{"compound": "hydroxylated m-HfO2(-111) with terminal and bridging OH coverages of 2.3 and 2.3 nm⁻²", "system": "Hf atom (in C9H16HfN2; bonded to 2 N and 6 C, and to 2 O of the surface) of the adsorbed product of the step O-Hf(C5H5)(NMe2)2* + O → O-Hf(C5H5)(NMe2)(NMeCH2)* + OH (earlier: HfCp(NMe2)3 binds at O-H and loses NMe2 as HNMe2), at a coverage of 0.76/nm²", "method": "r²SCAN ΔSCF on r²SCAN+rVV10 geometries", "remark": "its lab check passed, but had no case like this; its calibration, in a metal, may not carry over; the product may have lower forms; less sure for a transition metal in a compound", "Hf 4f7/2 core-level binding energy (CLBE, from the surface's pre-adsorption vacuum level, aligned to one measured peak) [eV]": 20.93}